Compound, Symmetry, Case, Functional, Workfunction [eV], measured
Hf2Ta2Al3, P6/mmm, (11-23) surface, r²SCAN, 4.0, -
TiV5, C2/m, (31-1) surface, PBEsol, 3.9, -
(10-1) monoclinic intermetallic Fe8Co2Cu surface, "C2/m, no. 12", -, r²SCAN, 4.5, -
(111) cubic intermetallic ZrZn surface, "Pm-3m, no. 221", -, r²SCAN, 3.9, -
tetragonal ScIr2Si2 (scandium iridium silicide), "I4/mmm, no. 139", (105) face, r²SCAN, 4.3, -
(11-1) triclinic intermetallic MnFe4Ga surface, "P-1, no. 2", -, r²SCAN, 4.2, -
orthorhombic FeCoSi (iron cobalt silicide), "Pnma, no. 62", (101) face, r²SCAN, 4.6, -
CoZnGa, Pmmm, (010) surface, r²SCAN, 4.4, -
cubic Ca6Zn2N (calcium zinc nitride), "Fm-3m, no. 225", (211) face, r²SCAN, 3.0, -
monoclinic TiNb2C2 (titanium niobium carbide), "C2/c, no. 15", (11-1) face, r²SCAN, 3.4, -
hexagonal NbFe6Ge6 (niobium iron germanide), "P6/mmm, no. 191", (0001) face, r²SCAN, 5.1, -
monoclinic HfZr4C4 (hafnium zirconium carbide), "C2/m, no. 12", (101) face, r²SCAN, 3.3, -
hexagonal YCuSi (yttrium copper silicide), "P63/mmc, no. 194", (10-11) face, r²SCAN, 3.5, -
(131) orthorhombic intermetallic LaRhHg surface, "Cmcm, no. 63", -, r²SCAN, 3.3, -
Ti2Ni3Zn, P-3m1, "(11-20) surface, no spin", PBEsol, 4.3, -
rhombohedral Nb3N2 (niobium nitride), "R-3c, no. 167", (01-15) face, r²SCAN, 3.4, -
monoclinic W4MoO12 (tungsten molybdenum oxide), "C2/m, no. 12", (11-2) face, r²SCAN, 5.4, -
(112) orthorhombic intermetallic EuPdHg2 surface, "Cmcm, no. 63", -, r2SCAN+rVV10, 3.6, -
monoclinic Ga2Ti7O6 (gallium titanium oxide), "C2/m, no. 12", (40-1) face, r²SCAN, 4.2, -
hexagonal HgTi3N2 (mercury titanium nitride), "P63/mmc, no. 194", (10-10) face, r²SCAN, 3.7, -
(103) tetragonal intermetallic CaPt2In7 surface, "I4/mmm, no. 139", -, r2SCAN+rVV10, 3.6, -
Zr6Cu7Zn16, Fm-3m, (100) surface, r²SCAN, 4.0, -
(211) cubic intermetallic HfWTc2 surface, "Fm-3m, no. 225", -, r²SCAN, 3.9, -
orthorhombic Sm2Pt3Ge5 (samarium platinum germanide), "Ibam, no. 72", (101) face, r²SCAN, 4.2, -
orthorhombic TiPtSi (titanium platinum silicide), "Pnma, no. 62", (100) face, r²SCAN, 3.1, -
CrB-type NbB, Cmcm, (131) surface, r²SCAN, 3.5, NbB (Cmcm): work function 3.61 eV (298 K)
Fe5B3, I4/mcm, (101) surface, r²SCAN, 4.6, -
monoclinic Th2Tc2C3 (thorium technetium carbide), "C2/m, no. 12", (001) face, r²SCAN, 3.7, -
(001) tetragonal intermetallic Fe4Pt surface, "I4/m, no. 87", -, r²SCAN, 4.2, -
V2Cr2C3, Cmcm, (130) surface, r²SCAN, 4.3, -
Ta2Cr2C3, C2/m, (31-1) surface, r²SCAN, 4.1, -
MnCuAl2, P4/mmm, (102) surface, r²SCAN, 4.6, -